Calculated properties

compound  functional  Ir-O distance in the transition state (breaking bond) [Å]  magnitude of the transition state's imaginary frequency (rigid slab) [cm-1]  net Bader charge on the adsorbate in the transition state [e]  zero-point correction to the forward barrier [eV]
reaction IrO(MeCp)* → Ir(MeCp)* + O* on Ir(211)  rev-vdW-DF2  2.44  165  -0.65  -0.03